Simulation summary

crystal & system & method & largest F-Ge-F angle [degrees] \\
\hline
gaseous GeMeF3⁻ & doublet, anion of: trifluoro(methyl)germane & ωB97X-D3(BJ) & 164 \\